First-principles data

Q: What does r²SCAN+rVV10//rev-vdW-DF2 give for adsorbed SiHCl3 on the silicon-terminated (111) surface of C54-phase TiSi2 already bearing 8.8 bromine adatoms per square nanometer (lateral cell area: 1.36 nm²) (remark: the same calculation in rev-vdW-DF2 missed its lab check on clean surfaces; the surface itself rearranges; a pose with a barely broken bond is lower; an adsorbed state may be short-lived; the layer has a lower arrangement that the search missed; the search may have missed a lower arrangement of the layer; may include a further rebuilding of the surface; the layer is metastable)?
A: The adsorption energy difference from the bare surface (positive if weaker) is 0.00 eV.

Task: estimate the rev-vdW-DF2 result for the band of the symmetric N-H stretch of weakly hydrogen-bonded NH2 bonded to Si (one mode per cell) at the reacting site after the step Ru(chd)(CO)3 → Ru(chd)(CO)2* + CO (chd = 1,3-cyclohexadiene) on (0001) face of beta-Si3N4 carrying 6.0 NH2 sites and 6.0 NH sites per nm² (A_cell = 1.5 nm²) (remark: the product may have lower forms).
Answer: average interatomic distance in the bonds that stretch 1.019 Å

Task: estimate the r2SCAN result for Si3Ge (P-4m2) with a substitutional Cd concentration of 7.5×10²⁰/cm³ (6.25% of Ge lattice sites) (neutral dopants arranged periodically in an ordered alloy, fixed undoped r2SCAN cell, without spin-orbit interaction) (remark: not checked against measurements; its carriers are neither clearly free nor bound; the valence band edge is ill-defined).
Answer: shift caused by doping in the lowest of the levels split from the top of the valence band -0.595 eV, spectral weight of the lowest sublevel of the split valence band edge 25 %, dopant-induced energy shift of the second-lowest-lying state split from the valence-band edge 0.331 eV and spectral weight carried by the second-lowest component of the split valence band maximum 73 %

Q: What does HSE06 ΔSCF on r²SCAN+rVV10 geometries give for a surface N atom (bonded to 3 Ga, and to C of the adsorbate; 0.1 Å below the adsorbate-free surface's top heavy atom) beside intact adsorbed CoCp(CO)2 on pristine GaN(10-10) (adsorbed at a surface density of 1.01 × 10¹⁴ per cm²) (remark: its lab check passed, but had no case like this)?
A: The N 1s BE (vs. E_vac of the adsorbate-free surface, one-point calibration to experiment) is 402.67 eV and the ΔEB(N 1s) relative to the substrate line is 0.88 eV.

Q: What does HSE06 give for O_i point defect near the interface of a-Al2O3 on a-SiO2 (on the amorphous Al2O3 side of interface 2 at 0.5 Å, 1 O + 1 Si neighbours in the +1 state and 1 Al + 1 Si in the -2 state) (remark: one site in one model; the defect moves or rebonds away from this site; this method missed its lab check)?
A: The (-1/-2) charge transition level above the a-SiO2 VBM is 2.61 eV and the depth of the (-1/-2) defect level below the conduction band edge of amorphous SiO2 is 4.87 eV.

Q: What does rev-vdW-DF2 give for the band of the Ti-O stretch of OH bonded to Ti (the lower in wavenumber of 2 such; 3 modes per cell) on anatase-phase TiO2(001) with 4.7 monodentate OH per nm² (A_cell = 1.3 nm²) (remark: such values missed their lab check in r2SCAN+rVV10; the real surface's full reconstruction is left out)?
A: The intensity-weighted harmonic frequency ΣI_iω_i/ΣI_i is 630 cm⁻¹.

Task: estimate the HSE06 result for HfO2:(Sr,W) in the polar Pca2₁ phase, on 3.12% and 3.12% of cation sites respectively (σ = 0, single SQS configuration, Hf30SrWO64).
Answer: one third of the trace of the static dielectric tensor at fixed strain 22.3, static relative permittivity εr along the long axis a at constant strain 19.3, constant-strain static dielectric constant, b-axis component 24.2 and static dielectric constant along the polar c axis at fixed strain 23.5

Task: estimate the r²SCAN+rVV10 result for the band of the bend of OH bonded to two Hf (the highest in wavenumber of 5 such; one mode per cell) at the reacting site after the step O-H* + (O)2HfCl2* → (O)3HfCl* + HCl (earlier: HfCl4 binds at O-H and loses Cl as HCl, then the grafted group loses Cl as HCl to another O-H; one surface proton had also moved) on hydroxylated monoclinic HfO2(001), with 7.6 bridging OH per nm² (1.1 nm² cell) (remark: not checked against measurements; the product may have lower forms).
Answer: absolute IR intensity A per cell (E-field perpendicular to the surface) 0.0 km/mol

Task: estimate the r²SCAN+rVV10 result for a single Pt adatom on 1.5% biaxially tensile-strained Co(0001) (remark: not checked against measurements).
Answer: hopping barrier along the easiest diffusion direction 0.095 eV

Task: estimate the r²SCAN+rVV10 result for the ligand transfer F* + Hhfac → hfac* + HF, which hands hfac to a top Sn atom (originally bonded to 5 O and 1 F) on fluorinated rutile SnO2(110) surface with F coverage of 9.3 nm⁻² (A = 1.29 nm² per surface cell) (remark: its electronic state is in doubt; sensitive to the slab's thickness).
Answer: ΔZPE of reaction (separated reactants → separated products) -0.13 eV

Q: What does r²SCAN+rVV10 give for the band of the Si-O stretch of OH bonded to Si (the higher in wavenumber of 2 such; one mode per cell) at the reacting site after the step O-Hf(C5H5)2Cl* + H2O → O-Hf(C5H5)2(OH)* + HCl (earlier: HfCp2Cl2 binds at O-H and loses Cl as HCl) on α-cristobalite SiO2(101) with 4.9 single silanols per nm² (1.6 nm² cell) (remark: the product may have lower forms)?
A: The average interatomic distance in the bonds that stretch is 1.601 Å, the interatomic force constant along the bond axis, from the Cartesian Hessian is 30.2 eV/Å² and the relative weight of the specified vibration in the band is 71 %.

Q: What does HSE06 ΔSCF on r²SCAN+rVV10 geometries give for a Si atom (bonded to 3 C and N; one of 2 alike) of intact adsorbed SiMe3(NHSiMe3) on Si0.5Ge0.5(100)-p(2×2) (clean, asymmetric-dimer model) (adsorbed at a surface density of 0.82 × 10¹⁴ per cm²) (remark: not checked against measurements; one random arrangement of the alloy)?
A: The Si 2p3/2 core-level shift relative to Si bonded to N and 3 C in gas-phase SiMe3(NHSiMe3) is 0.61 eV.

Task: estimate the r²SCAN+rVV10 result for the band of the rock of CH3 bonded to Ge (mixed with the scissor of GeH2 bonded to C and Si; the higher in wavenumber of 2 such; one mode per cell) at the reacting site after the step GeH3CH3(g) → GeH2CH3* + H* (at the two atoms of one dimer (bare Si and bare Si)) on silicon (001) (clean, 2x1 reconstruction) (A_cell = 2.4 nm²) (remark: the product may have lower forms).
Answer: harmonic wavenumber 872 cm⁻¹ and harmonic wavenumber after deuteration (H → D) 663 cm⁻¹

Task: estimate the transition-state theory with Eckart tunneling on PBE0-D3(BJ)//ωB97X-D3(BJ) result for the gas-phase conversion of Nb(NH2)2Cl3 to Nb(NH2)3Cl2 via protonolysis by NH3 with release of HCl (remark: the same calculation in ωB97M-V missed its lab check on rates).
Answer: log10 k at 100 °C (high-pressure limit, k in cm³ molecule⁻¹ s⁻¹) -18.3, log10 k at 200 °C (high-pressure limit, k in cm³ molecule⁻¹ s⁻¹) -16.8, log10 k at 300 °C (high-pressure limit, k in cm³ molecule⁻¹ s⁻¹) -16.1 and log10 k at 400 °C (high-pressure limit, k in cm³ molecule⁻¹ s⁻¹) -15.7

Q: What does DD-RSH-CAM give for the C_Zn defect in MgZnSe2 in P-4m2 (chemically ordered alloy)?
A: The upper limit of the stable charge-state range is 2 e and the lowest thermodynamically stable charge state is -2 e.

Q: What does rev-vdW-DF2 give for *SiHN(CH3)2 → *SiN(CH3)2 + *H on the Co/Si-terminated CoSi2(110) facet (remark: this method missed its lab check)?
A: The activation energy from the adsorbed reactant is 0.18 eV.